| formula | theory | low-frequency dielectric constant |
|---|---|---|
| marcasite LiO$_2$ | r²SCAN, with HSE06's ε∞ | 6.7 |